MoO<sub>2</sub>Br<sub>2</sub> adsorbed on Zn-precovered Mo(110) with 14.3 Zn atoms per nm², 1.12 nm² cell by RPBE//rev-vdW-DF2 (remark: the same calculation in rev-vdW-DF2 missed its lab check on clean surfaces; it may split as it lands) -> adsorption energy difference from the bare surface (positive if weaker) 3.37 eV
H<sub>2</sub>O* on Ru(0001) at an EtCp precoverage of 1.9 nm⁻², 1.59 nm² cell by optB88-vdW//rev-vdW-DF2 (remark: the same calculation in rev-vdW-DF2 missed its lab check on clean surfaces; the clean surface's cell may differ in width) -> adsorption energy difference from the bare surface (positive if weaker) 0.12 eV